{"formula": "orthorhombic Ni2GaAs", "sg": "Pmn21, #31", "case": "(100) facet, 6.9 Å slab", "xc": "DFT-PBE", "surface energy γ [J/m2]": 1.20}
{"formula": "cubic AuGa2", "sg": "Fm-3m, #225", "case": "(110) facet, 4.4 Å slab", "xc": "PBE+D3", "remark": "doubtful", "D(E) averaged from about 0.2 eV below to about 0.2 eV above EF [states/eV per atom]": 0.470}
{"formula": "zinc-blende AlAs", "sg": "F-43m", "case": "(110) surface, 16.1 Å film", "xc": "GLLB-SC", "calculated smallest valence-to-conduction band gap at the same k-point [eV]": 2.524, "measured": "bulk AlAs (zincblende, F-43m): smallest direct gap = 2.95 eV (300 K)"}
{"formula": "rhombohedral InGaSe2", "sg": "R3m, #160", "case": "two-dimensional structure, thickness 1 layer", "xc": "DFT-r2SCAN", "remark": "doubtful: it includes the strain energy of another functional's geometry", "energy of cleavage [J/m2]": 0.03}